First-principles data

Compound  Symmetry  Method  DOS near E<sub>F</sub> (about ±0.2 eV) [states/eV per atom]  Mean Fermi velocity ⟨v<sub>F</sub>⟩ [10⁵ m/s]
Mo1 Ta1 W2  P2/m  RPBE  0.376  7.623